SnSeS (space group Imma), (110) surface, 8.0 Å film / r²SCAN / mean nearest-neighbour distance 2.562 Å / film thickness measured between the outermost atomic centers 6.038 Å / shortest interatomic distance 2.477 Å
tetragonal NiIn2 (space group #140) / GGA-PBE (remark: doubtful) / average DOS within approximately ±0.2 eV of the Fermi level 0.435 states/eV per atom
Fe5Rh4Co (space group P4/m) / GGA-PBE / maximum atom-resolved spin moment 3.144 μB
cubic Ir2P (space group #225), (111) facet, 16.1 Å thick layer / RPBE / calculated band gap 0.00 eV
tetragonal NaLiAsPN4 (space group #82), substitutional C on the N site, 1-in-16 replacement / MACE-MPA-0 (machine-learned potential) / substitution energy 2.79 eV
triclinic HfZrTi2O8 (space group #2) / SevenNet-l3i5+D3(BJ) (machine-learned potential) / E_f -3.24 eV/atom
orthorhombic GaAl2N3 (space group #36) / MACE-MPA-0 (machine-learned potential) / cell volume per atom 11.0 Å3/atom
InTe (space group P63/mmc), sheet, 2 layers / r²SCAN+rVV10 / IP 5.33 eV
tetragonal Fe4Co (space group #139), (001) facet, 21.1 Å thick layer / DFT-LDA / average DOS within approximately ±0.2 eV of the Fermi level 1.108 states/eV per atom / spin polarisation near the Fermi level -16.68 % / maximum atom-resolved spin moment 2.767 μB
6H-GeC (space group P63mc), neutral C-on-Ge antisite (site 1 of 3), 36-atom cell / GGA-PBE / mean outward NN displacement Δr around the defect -0.320 Å / largest atomic shift in the host crystal 0.322 Å
tetragonal Mg2CdZnO4 (space group #123) / GGA-PBEsol / cell parameter a 4.395 Å / lattice parameter c 4.395 Å / crystal density 5.681 g cm⁻³ / mean nearest-neighbour distance 2.197 Å / average distance d_avg from Mg to the 6 nearest atoms 2.197 Å
dolomite CaMgC2O6 (space group #148) / revTPSS (remark: doubtful: it includes the strain energy of another functional's geometry) / E_f -2.17 eV/atom [experiment: formation enthalpy -557.29 kcal/mol (298 K)]
tetragonal Na2BrCl (space group #123) / PBE+D3 / calculated band gap 4.59 eV
NbMnGe4 (space group C2/m), (100) surface, 8.4 Å film / GGA-PBE / surface energy γ 0.86 J m-2
monoclinic In2GaSe2S (space group #8) / PBE+D3(BJ) / calculated band gap 0.62 eV
ZnBr2, sheet / WC / EA 3.58 eV
triclinic Pd2As3P (space group #1) / DFT-LDA / E_f -0.33 eV/atom
tetragonal Zr2N (space group #136), substitutional Hf on the Zr site, 1-in-16 replacement / r²SCAN / average DOS within approximately ±0.4 eV of the Fermi level 0.449 states/eV per atom
monoclinic InAlO3 (space group #12) / HSE06@PBE / calculated band gap 3.80 eV
cubic MgLiSn (space group #216) / r²SCAN+D3(BJ) / calculated band gap 0.00 eV
hexagonal FeCo2 (space group #187), (11-20) facet, 7.3 Å thick layer / GGA-PBEsol / mean nearest-neighbour distance 2.361 Å / film thickness measured between the outermost atomic centers 6.446 Å / shortest interatomic distance 2.317 Å
tetragonal YP (space group #139) / GGA-PBEsol / crystal density 4.528 g cm⁻³ / mean nearest-neighbour distance 2.801 Å / average distance d_avg from P to the 6 nearest atoms 2.801 Å [experiment: YP (Fm-3m): density 4.32 g/cm³ (X-ray)]
AlAs, substitutional Sn on the As site, 1-in-16 replacement / GGA-PBEsol / substitution energy 2.30 eV
SnPt2S3Se3 (space group Cm), sheet, 2 layers / DFT-LDA (remark: doubtful) / IP 5.54 eV
rhombohedral InGaMgO4 (space group #160), (11-20) facet, 8.3 Å thick layer / optB86b-vdW (remark: doubtful: it includes the strain energy of another functional's geometry) / surface energy γ 1.38 J m-2
triclinic Au4Ag (space group #2) / r²SCAN / average DOS within approximately ±0.4 eV of the Fermi level 0.254 states/eV per atom
Pb2SnSiCl12 (space group C2) / r²SCAN+D3(BJ) (remark: doubtful: it includes the strain energy of another functional's geometry) / PbSiCl6–PbSnCl6 mixing energy (P312 endmembers as reference) -0.101 meV per atom
rhombohedral Ba2PCl (space group #166), (11-20) facet, 4.6 Å thick layer / HSE06@PBE / IP 3.44 eV
Heusler Co2MnSi (space group #225), substitutional Hg on the Si site, 1-in-8 replacement / GGA-PBEsol / average DOS within approximately ±0.4 eV of the Fermi level 0.423 states/eV per atom / total spin magnetic moment of the cell 38 μB / maximum atom-resolved spin moment 2.879 μB
rhombohedral Sb2ScFeO6 (space group #160) / DFT-LDA (remark: not the ground state) / magnetic moment 0.50 Bohr magnetons per atom
Ag, (110) facet, 5.7 Å thick layer / GGA-PBE / DOS at the Fermi level 0.309 states/eV per atom
cubic InGa3Sb4 (space group #215) / DFT-LDA / InSb–GaSb mixing energy (F-43m endmembers as reference) 14.11 meV per atom